First-principles data

Task: estimate the rev-vdW-DF2 result for the cyclo[C(CH2CH3)(O)CHCHCHCH] surface species on ruthenium (10-15) (remark: this method missed its lab check).
Answer: reaction energy to form it from the gases CH4, H2O and H2 4.94 eV

Task: estimate the rev-vdW-DF2 result for Mo((CH3)3CN)2(CH3NCH2)(N(CH3)2) adsorbed on Mo(110) precovered with 24.0 B per nm² (1.75 nm² cell) (remark: this method missed its lab check on clean surfaces; the search may have missed a lower arrangement of the layer).
Answer: formation energy (reference phases: Mo(s), CH4(g), NH3(g), H2(g)) 6.94 eV and change in E_ads with respect to the pristine surface (positive = less strongly bound) 1.30 eV

Q: What does r2SCAN+rVV10 give for an S vacancy near the interface of amorphous Al2O3 on monolayer MoS2 (1.5 Å into the monolayer MoS2 from interface 2, at a site bonded to 3 Mo, Fermi level at the VBM of monolayer MoS2, against orthorhombic S8) (remark: one site in one model; a nearby site is lower; a lower state of another sort isn't counted; a broken-symmetry spin state; not checked against measurements)?
A: The E^f (q = -1) is 4.33 eV.

Q: What does DD-PBE0 give for the fluorine-on-oxygen substitutional defect in InGaZnO4 (amorphous, 3 K/ps cooling) (Fermi level at the conduction band edge, reference states ½F2 and ½O2, oxygen site with original nearest neighbors Ga (1.84 Å) and In (2.06, 2.12 Å)) (remark: a learned potential made the glass; not checked against measurements; one site in one model)?
A: The defect formation energy E^f[X^q] for q = +1 is -0.19 eV and the defect formation energy E^f[X^q] for q = -1 is 0.64 eV.

Task: estimate the rev-vdW-DF2 result for the CH2C(O)O adsorbate on Ni(111) (remark: this method missed its lab check).
Answer: reaction energy to form it from the gases CH4, H2O and H2 2.53 eV

Q: What does HSE06 give for amorphous indium gallium oxide (In:Ga = 3:1 in atomic ratio) with interstitial oxygen (at a site where it rests at charge 0 as a peroxide ion, with O bonded to In at 2.16 Å, In at 2.25 Å, In at 2.45 Å, and O bonded to Ga at 2.01 Å, In at 2.10 Å, Fermi level at the conduction band minimum, against ½O2) (remark: a learned potential made the glass; not checked against measurements, and a related check on crystals missed; a single hole may be bound too weakly; one site in one model; a lower form of another sort isn't counted)?
A: The defect formation energy E^f[X^q] for q = -1 is 0.96 eV.

Task: estimate the r2SCAN result for interstitial F in amorphous In-Ga oxide (In:Ga = 2:1) (at a site where it rests at charge -1 as a fluoride ion, with F bonded to In at 2.21 Å, In at 2.22 Å, In at 2.65 Å, Fermi level at the conduction band minimum, against ½F2) (remark: a learned potential made the glass; not checked against measurements; one site in one model; includes a lasting rearrangement of the glass).
Answer: defect formation energy E^f[X^q] for q = -1 -3.18 eV

Task: estimate the optB88-vdW//rev-vdW-DF2 result for atomic B on the Si-terminated MoSi2(112) surface (tetragonal phase) (remark: the same calculation in rev-vdW-DF2 missed its lab check; the surface itself rearranges; an adsorbed atom has sunk below the surface).
Answer: formation energy w.r.t. BH3(g) + H2(g) -0.51 eV

Q: What does HISS give for an O vacancy near the interface of amorphous HfO2 on amorphous In2O3 (0.0 Å into the amorphous HfO2 from interface 1, at a site bonded to 3 Hf + 1 In, Fermi level at the VBM of amorphous In2O3, against O2 molecules) (remark: one site in one model; a lower structure may be missing; not checked against measurements)?
A: The E^f (q = +2) is -1.96 eV.

Q: What does rev-vdW-DF2 give for WO(OH)Cl2/t-WSi2(112) (Si-terminated) (remark: this method missed its lab check; the surface itself rearranges)?
A: The formation energy (reference phases: W(s), HCl(g), H2O(g), H2(g)) is -3.34 eV.

Task: estimate the r2SCAN+rVV10//rev-vdW-DF2 result for NH adsorbed on NH-covered Ir(111) (initial coverage 5.8 per nm²) (1.03 nm² surface supercell) (remark: the same calculation in rev-vdW-DF2 missed its lab check on clean surfaces).
Answer: formation energy w.r.t. NH3(g) + H2(g) 0.62 eV and change in E_ads with respect to the pristine surface (positive = less strongly bound) 0.86 eV

Task: estimate the rev-vdW-DF2 result for Ta(NH)F5 adsorbed on N-terminated ε-TaN(10-11) (remark: this method missed its lab check; some starts fell apart, so it may be short-lived).
Answer: formation energy (reference phases: Ta(s), HF(g), NH3(g), H2(g)) -9.71 eV

Task: estimate the HSE06 (relaxed in HSE06) result for one added water molecule (whole or as two hydroxyls) in amorphous In-Ga oxide (In:Ga = 1:1) (at a site beside a void where it rests at charge 0 as two hydroxyls, with O bonded to In at 2.16 Å, In at 2.16 Å, Ga at 2.17 Å, and O bonded to Ga at 2.09 Å, In at 2.18 Å, Fermi level at the conduction band minimum, against water vapour) (remark: a learned potential made the glass; not checked against measurements, and a related check on crystals missed; without dispersion; one site in one model).
Answer: defect formation energy E^f[X^q] for q = 0 -0.72 eV

Q: What does RPBE//rev-vdW-DF2 give for adsorbed AlH(N(CH3)3) on Co(0001) (remark: the same calculation in rev-vdW-DF2 missed its lab check)?
A: The formation energy (reference phases: Al(s), CH4(g), NH3(g), H2(g)) is 2.19 eV.

Task: estimate the HSE06 result for N on O's site in amorphous In-Ga-Zn oxide (In:Ga:Zn = 1:2:1) (at an O site originally bonded to Zn at 1.99 Å, In at 2.16 Å, Ga at 2.18 Å, In at 2.23 Å, Fermi level at the conduction band minimum, against ½N2 and ½O2) (remark: a learned potential made the glass; not checked against measurements, and a related check on crystals missed; one site in one model).
Answer: defect formation energy E^f[X^q] for q = +1 6.57 eV and defect formation energy E^f[X^q] for q = -1 3.93 eV

Task: estimate the RPBE//rev-vdW-DF2 result for SiH2 on Ni-terminated delta-Ni2Si(100) (axes b < a < c) (remark: the same calculation in rev-vdW-DF2 missed its lab check).
Answer: formation energy w.r.t. SiH4(g) + H2(g) -0.76 eV